DFT results

| Compound | Space group | System | Theory | Remark | Result |
|---|---|---|---|---|---|
| rhombohedral Zr4C3N | R-3m | - | revTPSS | - | N(E) within ~0.2 eV of EF 0.168 states/eV per atom |
| trigonal SrSi2 (strontium disilicide) | P-3m1 | - | revPBE | - | N(E) within ~0.2 eV of EF 0.202 states/eV per atom; average vF 6.119 10⁵ m/s |
| CaMg2PBi | P3m1 | - | GGA-PBEsol | - | mean atomic volume 25.1 A^3/atom |
| vacancy-ordered double perovskite cesium hexachlorostannate | Fm-3m | - | GGA-PBE | doubtful | hole effective mass mh* harmonically averaged over directions 2.288 m₀ |
| orthorhombic MgDy3Ni3 | Pnma | - | GGA-PBE | - | formation energy per atom -0.40 eV/atom |
| GaAlSb2 | P3m1 | - | GGA-PBE | - | mean atomic volume 30.1 A^3/atom |
| Ba3HfTi2O9 | P4/mmm | - | GGA-PBEsol | - | mean atomic volume 13.2 A^3/atom |
| monoclinic Cu5Pt3Ni2 | P2/m | - | EAM (force field) | doubtful: it relaxed to a cell whose proportions differ from the given one's by over 8% | lowest Γ-point phonon frequency excluding acoustic modes (imaginary reported as negative) 59.69 cm^-1 |
| hexagonal LiHf5 | P-62m | - | SevenNet-0 (machine-learned potential) | - | bulk elastic modulus 93 GPa |
| trigonal VSnS3Se | P3m1 | - | r²SCAN | - | N(E) within ~0.2 eV of EF 0.247 states/eV per atom; spin polarization near the Fermi level 87.20 %; maximum site-projected spin moment 1.337 μ_B |
| monoclinic ordered Hf0.25Zr0.75O2 | Pm | - | MACE-MPA-0+D3(BJ) (machine-learned potential) | - | mean atomic volume 12.1 A^3/atom |
| cubic Zr2Co21C6 | Fm-3m | - | GGA-PBE | - | a-axis lattice constant 10.45 Å |
| zinc-blende indium nitride | - | +1% uniaxial strain along [111] | GGA-PBE | - | lowest Γ-point phonon frequency excluding acoustic modes (imaginary reported as negative) 430.8 cm^-1 |
| monoclinic Ge13C3 | Cm | - | GFN1-xTB (tight binding) | doubtful: it relaxed to a cell whose proportions differ from the given one's by over 8% | bulk elastic modulus 70 GPa |
| tetragonal CuAgCl2 | P4/mmm | - | GGA-PBEsol | without LO-TO splitting | highest phonon wavenumber at q = 0 (without LO–TO splitting) 231 cm^-1 |
| Al4GaP4Sb | Cm | -3% biaxial strain in the (001) plane | GFN1-xTB (tight binding) | - | energy relative to the unstrained structure 13.99 meV/atom; mean in-plane stress σ∥ (positive = tensile) -3.493 GPa |
| monoclinic SnGeSi10 | Cm | -3% biaxial strain in the (100) plane | AM05 | - | mean atomic volume 20.4 A^3/atom |
| orthorhombic Zr3Ta3Ga4 | Amm2 | +0.8% biaxial strain in the (001) plane | GGA-PBE | - | longest Ga–neighbour distance in the first coordination sphere 2.890 Å; strain perpendicular to the (001) plane -0.539 % |
| CuAu-ordered Al0.5Ga0.5N | - | - | TASK | - | effective mass of electrons 0.27 m₀ |
| cubic CsMnF3 | Pm-3m | - | GGA-PBEsol | - | mean atomic volume 15.7 A^3/atom |
| Pb3Ge5S3Se5 | - | sheet, on the lattice of Sn3Ge5S3Se5 | GGA-PBE | - | hole effective mass mh* harmonically averaged over directions 0.288 m₀ |
| In2GaYN4 | Pm | +1% uniaxial strain along [001] | SevenNet-l3i5 (machine-learned potential) | - | energy relative to the unstrained structure 0.625 meV/atom; longitudinal stress in uniaxial tension (+) or compression (−) 1.305 GPa |
| ordered W0.5Mo0.5Se2 | - | free-standing 2D crystal, +2.25% uniaxial strain in its plane, at right angles to a shortest lattice vector | MACE-MPA-0 (machine-learned potential) | - | lowest Γ-point phonon frequency excluding acoustic modes (imaginary reported as negative) 97.92 cm^-1 |
| monoclinic ordered Cd0.75Zn0.25Te0.5Se0.5 | Pm | -2.25% biaxial strain in the (001) plane | GGA-PBEsol | - | longest Se–neighbour distance in the first coordination sphere 2.651 Å; strain perpendicular to the (001) plane 2.302 % |